First-principles data

r²SCAN gives Sn0.51In0.23Hf0.17Zn0.09O1.795 glass (remark: a learned potential made the glass) a static dielectric constant of 15.0.
r2SCAN+rVV10 gives SiSrBOxNy glass (Si:Sr:B = 59:24:17, O:N = 46:54) (remark: a learned potential made the glass) a bond length averaged over all bonds of 2.047 angstrom and a per-atom formation energy of -1.99 eV/atom.
r²SCAN predicts that Ge0.89Ga0.11O1.945 glass (remark: a learned potential made the glass) has a static dielectric constant of 6.77.
r2SCAN with HSE06's shift gives In0.18Te0.52S0.3 glass (remark: a learned potential made the glass) a n(1550 nm) of 4.023.
r2SCAN+rVV10 gives In0.54Sn0.26Zn0.2O1.53 glass (remark: a learned potential made the glass) a density of 6.681 g cm⁻³, an elastic modulus (E) of 108 GPa, an average cation coordination of 5.48, a bond length averaged over all bonds of 2.110 angstrom and a per-atom formation energy of -1.74 eV/atom.
r2SCAN with HSE06's shift predicts that amorphous La72Y28 oxide (remark: a learned potential made the glass) has a computed Tauc gap of 4.94 eV and a n(633 nm) of 2.051.
r²SCAN predicts that La0.44Hf0.26Al0.22Y0.08O1.63 glass (remark: a learned potential made the glass) has a static dielectric constant of 18.3.
r2SCAN with HSE06's shift predicts that Si0.91Sr0.09O1.91 glass (remark: a learned potential made the glass) has a computed Tauc gap of 7.18 eV and a n(633 nm) of 1.500.
r2SCAN+rVV10 gives Y0.47Zr0.36Hf0.17O1.765 glass (remark: a learned potential made the glass) a density of 5.995 g cm⁻³, an elastic modulus (E) of 124 GPa, an average cation coordination of 6.42, a bond length averaged over all bonds of 2.207 angstrom and a per-atom formation energy of -3.78 eV/atom.
r2SCAN with HSE06's shift predicts that Y0.71Si0.29O1.645 glass (remark: a learned potential made the glass) has a computed Tauc gap of 5.78 eV and a n(633 nm) of 1.871.
r²SCAN predicts that Zn0.73Ge0.27O1.27 glass (remark: a learned potential made the glass) has a static dielectric constant of 11.6.
r2SCAN+rVV10 predicts that amorphous As23In7Se70 (remark: a learned potential made the glass) has a density of 4.558 g cm⁻³, an elastic modulus (E) of 15.5 GPa, a ⟨CN⟩ of 2.47, a bond length averaged over all bonds of 2.469 angstrom and a per-atom formation energy of -0.0891 eV/atom.
r²SCAN gives amorphous La62Hf19Mg13Al6 oxide (remark: a learned potential made the glass) a static dielectric constant of 21.8.
r2SCAN+rVV10 gives In0.92Zn0.08O1.46 glass (remark: a learned potential made the glass) a density of 6.783 g cm⁻³, an elastic modulus (E) of 104 GPa, an average cation coordination of 5.44, a bond length averaged over all bonds of 2.150 angstrom and a per-atom formation energy of -1.75 eV/atom.
r2SCAN+rVV10 predicts that amorphous Ga30Zn29Hf24Si17 oxide (remark: a learned potential made the glass) has a density of 5.926 g cm⁻³, an elastic modulus (E) of 103 GPa, an average cation coordination of 4.88, a bond length averaged over all bonds of 1.952 angstrom and a per-atom formation energy of -2.56 eV/atom.
r2SCAN+rVV10 gives Si0.62Sr0.32Al0.06O1.65 glass (remark: a learned potential made the glass) a density of 3.125 g cm⁻³, an elastic modulus (E) of 65.7 GPa, an average cation coordination of 4.85, a bond length averaged over all bonds of 2.057 angstrom and a per-atom formation energy of -3.13 eV/atom.